Calculated properties

At the DFT-PBEsol level, MoMnIrSi (F-43m, No. 216) (remark: without LO-TO splitting) shows a highest optical phonon frequency at Γ of 309 1/cm.